Calculated properties

r2SCAN+rVV10 gives Co_4 on TiN(111):O, with O in all sites of the next N layer (lowest-energy 3D or upright configuration) (remark: an idealized termination) a shortest Co-Co bond length in the cluster of 2.30 Å, a shortest interatomic distance to O in the surface of 2.03 Å, a net atomic charge summed over the cluster, Bader method of 2.08 e, a cluster-projected net spin moment, Hirshfeld scheme of 8.6 Bohr magnetons and an adhesion energy of the cluster to the support, without cluster relaxation energy (positive = attractive) of 5.10 eV.
PBEsol predicts that a 4-atom Co cluster on θ-TaN(0001), with a full layer of NH in the places of the next N (lowest flat-lying form) (remark: a lower flat form between the capping groups may have been missed; its magnetic state differs between methods; an idealized termination) has a shortest Co-Co bond length in the cluster of 2.12 Å, a shortest interatomic distance to H in the surface of 2.30 Å, a net atomic charge summed over the cluster, Bader method of -0.08 e, a cluster-projected net spin moment, Hirshfeld scheme of 9.2 Bohr magnetons and an adhesion energy of the cluster to the support, without cluster relaxation energy (positive = attractive) of 0.74 eV.